Calculations on Be on Al's site next to Sc on Al's site in wurtzite AlN (space group P63mc) (charge +1, spin 1, about C1 symmetry, nucleus: Al with 4 N at 1.87 to 1.89 Å, 1.89 Å from the atom with the most spin) with r2SCAN on HSE06 geometries (remark: the isotropic part lacks core polarization) yield an a$_{iso}$(²⁷Al) of -13.6 MHz and a ²⁷Al dipolar hyperfine coupling b (A$_∥$ = a$_{iso}$ + 2b) of 0.40 MHz. Calculations on a $\mathrm{Ir_{Al}}$ center in α-Al$_2$O$_3$ (space group R$\bar{3}$c) (charge +1, spin 1/2, about C3 symmetry, nucleus: Al with 6 O at 1.83 to 2.01 Å, 2.85 Å from the atom with the most spin, mean of 3 alike) with r2SCAN on HSE06 geometries (remark: the isotropic part lacks core polarization) yield an a$_{iso}$(²⁷Al) of 5.99 MHz and a ²⁷Al dipolar hyperfine coupling b (A$_∥$ = a$_{iso}$ + 2b) of 0.91 MHz.